H⁻ production by DEA to gas-phase H2CS with HCS as the neutral fragment by PBE0-D3(BJ)//ωB97X-D3(BJ) (remark: not checked against measurements) -> thermochemical reaction threshold ΔE(0 K) 3.21 eV
W⁻ formation from gaseous W(N2) by electron attachment with loss of neutral N2 by ωB97M-V//ωB97X-D3(BJ) (remark: not checked against measurements; includes a large, rough spin-orbit shift; a ground state's spin is unsure) -> thermochemical reaction threshold ΔE(0 K) -0.32 eV
the gas-phase ion-pair formation e⁻ + Ru(allyl)I(CO)2 → Ru(allyl)(CO)2⁺ + I⁻ + e⁻ by B2GP-PLYP-D3(BJ)//ωB97X-D3(BJ) (remark: not checked against measurements) -> thermochemical reaction threshold ΔE(0 K) 6.63 eV
the gas-phase dissociative electron attachment e⁻ + GeF4(SMe2) → GeF3(SMe2) + F⁻ by B2GP-PLYP-D3(BJ)//ωB97X-D3(BJ) (remark: not checked against measurements) -> thermochemical reaction threshold ΔE(0 K) 1.70 eV